Calculated properties

Formula, Symmetry, System, Functional, Result
Cu6La2Sr, P6/mmm, "(10-10) face, 19.1 Å film", BEEF-vdW, DOS within ~0.2 eV of EF 0.742 states/eV per atom
zinc-blende InAs, F-43m, "point defect C_As, 1 in 16", PBEsol+D3(BJ), calculated electronic gap between occupied and empty levels 0.000 eV
Al6Cu2CoIr3, Pmm2, "point defect Au_Cu (14-fold site), 1 in 8", r2SCAN meta-GGA, DOS within ~0.4 eV of EF 0.308 states/eV per atom; spin polarisation in the vicinity of the Fermi level -9.77 %; net magnetic moment of the simulation cell (spin only) 3.957 μB; maximum local spin moment 1.083 μB
NbSn2VS8, P2/m, -, r²SCAN+D3(BJ), a 6.133 Å; lattice parameter b 3.534 Å; cell length c 11.68 Å